Calculated properties

With DFT (PBEsol), we obtain for a (101) slab of ScNi2Cu4 (I4/mmm, tetragonal) (film thickness 3.7 Å) a density of states within about 0.2 eV of the Fermi energy of 0.610 states/eV per atom.
Calculations on the (110) surface of Sc4Te4Se (C2/m) (11.3 Å film) with DFT-LDA yield a density of states within about 0.2 eV of the Fermi energy of 0.582 states/eV per atom.
With DFT (PBEsol), we obtain for the (001) surface of Ta5Nb6Pd (Immm) (13.7 Å film) a density of states within about 0.2 eV of the Fermi energy of 1.074 states/eV per atom.
Calculations on a (001) slab of AgCu (P4/nmm, tetragonal) (film thickness 14.0 Å) with HISS yield a density of states within about 0.2 eV of the Fermi energy of 0.223 states/eV per atom.
With r2SCAN meta-GGA, we obtain for a (010) slab of Hf3WC4 (C2/m, monoclinic) (film thickness 6.4 Å) a density of states within about 0.2 eV of the Fermi energy of 0.366 states/eV per atom.
Calculations on the (010) surface of ScZrZn3 (Cmcm) (12.7 Å film) with r2SCAN meta-GGA yield a density of states within about 0.2 eV of the Fermi energy of 0.760 states/eV per atom.
With r2SCAN meta-GGA, we obtain for a (10-10) slab of Nb4W3Mo2 (P-3m1, trigonal) (film thickness 3.9 Å) a density of states within about 0.2 eV of the Fermi energy of 1.001 states/eV per atom.
Calculations on Ag2Cu7 (I4/mmm, tetragonal) with SOGGA yield a density of states within about 0.2 eV of the Fermi energy of 0.305 states/eV per atom.
Calculations on a (100) slab of V2RhGa (I4/mmm, tetragonal) (film thickness 10.3 Å) with r2SCAN meta-GGA yield a density of states within about 0.2 eV of the Fermi energy of 0.900 states/eV per atom.
Calculations on the (101) surface of CaCu4Zn4 (I4/m) (3.8 Å film) with HSE06 hybrid DFT (remark: doubtful) yield a density of states within about 0.2 eV of the Fermi energy of 0.163 states/eV per atom.
Calculations on a (11-20) slab of Ti2CSb (R-3m, rhombohedral) (film thickness 8.0 Å) with HISS yield a density of states within about 0.2 eV of the Fermi energy of 0.351 states/eV per atom.
With DFT (PBEsol), we obtain for a (110) slab of ZrWO4 (I41/amd, tetragonal) (film thickness 3.5 Å) a density of states within about 0.2 eV of the Fermi energy of 0.620 states/eV per atom.
Calculations on Ru2Ni2Cu (I4/mmm, tetragonal) with DFT (PBEsol) yield a density of states within about 0.2 eV of the Fermi energy of 0.885 states/eV per atom, a Hill-averaged shear modulus G_H of 132.8 GPa, a Young's modulus (Voigt–Reuss–Hill average) of 338.4 GPa, a C11 of 473.1 GPa, a C12 of 114.2 GPa and a C13 of 193.9 GPa.
Calculations on a (110) slab of TaCo4Al5 (P4/mmm, tetragonal) (film thickness 8.0 Å) with r2SCAN meta-GGA yield a density of states within about 0.2 eV of the Fermi energy of 0.657 states/eV per atom.
Calculations on a (110) slab of NbNi2Al (P4/mmm, tetragonal) (film thickness 9.8 Å) with optB88-vdW yield a density of states within about 0.2 eV of the Fermi energy of 0.676 states/eV per atom.
Calculations on the (001) surface of Co2Ag2Cu (C2/m) (16.6 Å film) with HSE06 hybrid DFT yield a density of states within about 0.2 eV of the Fermi energy of 0.246 states/eV per atom, a spin polarisation near the Fermi level of -10.31 % and a highest spin magnetic moment among all atomic sites of 2.173 μ_B.
Calculations on a (100) slab of AgCu2Al4 (I4mm, tetragonal) (film thickness 4.1 Å) with DFT (PBEsol) (remark: doubtful: the cell's symmetry or starting geometry may have kept it from a lower structure) yield a density of states within about 0.2 eV of the Fermi energy of 0.392 states/eV per atom.
Calculations on a (100) slab of TaPd2 (Immm, orthorhombic) (film thickness 4.3 Å) with HISS+SOC yield a density of states within about 0.2 eV of the Fermi energy of 0.479 states/eV per atom.
With r2SCAN meta-GGA, we obtain for the (110) surface of MgLaCuZn (F-43m) (4.9 Å film) a density of states within about 0.2 eV of the Fermi energy of 0.608 states/eV per atom.
Calculations on a (10-11) slab of MoNi2 (P6/mmm, hexagonal) (film thickness 10.2 Å) with HSE06 hybrid DFT yield a density of states within about 0.2 eV of the Fermi energy of 0.560 states/eV per atom.
Calculations on YAuSi (P-6m2, hexagonal) with DFT (PBEsol) (remark: doubtful: it relaxed to a cell whose proportions differ from the given one's by over 8%) yield a density of states within about 0.2 eV of the Fermi energy of 0.476 states/eV per atom, a mean Fermi velocity ⟨v_F⟩ of 5.919 10⁵ m/s, a Hill-averaged shear modulus G_H of 47.13 GPa, a Young's modulus (Voigt–Reuss–Hill average) of 121.2 GPa, a C11 of 236.4 GPa and a C12 of 91.17 GPa.
Calculations on a sheet of InSb2Te4 (R-3m) (2 layers) with MS-PBEl yield a density of states within about 0.2 eV of the Fermi energy of 0.441 states/eV per atom.
With TASK, we obtain for Hf2CrIn (P4/mmm) a density of states within about 0.2 eV of the Fermi energy of 0.584 states/eV per atom and a mean Fermi velocity ⟨v_F⟩ of 3.570 10⁵ m/s.
With HSE06 hybrid DFT, we obtain for the (100) surface of BaPd2GeAs (I4/mmm) (8.8 Å film) a density of states within about 0.2 eV of the Fermi energy of 0.347 states/eV per atom.